Simulation summary

When P$_{\mathrm{O}}$ (next to 1 Ca, 1 Te and 1 Zr) in CaZr$_{2}$TeO$_{8}$ (Cmmm, no. 65) (1 in 16) is calculated with r²SCAN, the lattice parameter a is 6.852 Å, the b-axis length is 7.272 Å, the c-axis lattice parameter is 6.706 Å, the mean distance between the dopant and its 3 nearest neighbours is 2.330 Å and the change in cell volume per atom is 8.458 %.
We ran SevenNet-0 (machine-learned potential) on Vac$_{\mathrm{La}}$ (q = 0) (7-fold site) in La$_{3}$Pt$_{3}$Ge (P$\bar{1}$, no. 2) (28-atom cell, from the pure elements) and found that its energy of formation is 2.30 eV.